Simulation summary

Ag₂Cu₂TiTe₄ (space group I4̄2m, #121) was studied in PBEsol, where its volume equals 25.5 Å³/atom.